DFT results

| formula | space group | functional | ΔE(VB1–VB2) [eV] |
|---|---|---|---|
| C₁₀H₁₂N₂O₃S | P-1, #2 | r2SCAN+rVV10 | 0.01 |
| RbLiBaCl4 | P21/m | r2SCAN+rVV10 | 0.00 |
| Ba₂GaSiP | P2₁/m, #11 | r2SCAN+rVV10 | 0.44 |
| ReO₂F₃ | P2₁/c, #14 | r2SCAN+rVV10 | 0.00 |
| AuScO₂ | P6₃/mmc, #194 | r²SCAN | 0.00 |
| RaBe(PO₄)F | Cc, #9 | r²SCAN | 0.00 |
| TiOF₂ | C222₁, #20 | r²SCAN | 0.00 |
| Ca2PoI2 | P-3m1 | r2SCAN+rVV10 | 0.00 |
| RbGeAs | R3m | r2SCAN+rVV10 | 0.96 |
| C₁₁H₁₄N₃O₅P | P-1, #2 | r2SCAN+rVV10 | 0.07 |
| Rb₂KZnBr₅ | I4/mcm, #140 | r2SCAN+rVV10 | 0.00 |
| RbLi2(OH)3 | P21/m | r²SCAN | 0.00 |
| Cu₂PdCl₄ | I4/m, #87 | r²SCAN | 0.00 |
| C7H10O5 | P1 | r2SCAN+rVV10 | 0.43 |
| perovskite ScRhO₃ | - | r²SCAN | 0.00 |
| elpasolite Cs₂KScCl₆ | Fm-3m, #225 | r2SCAN+rVV10 | 0.00 |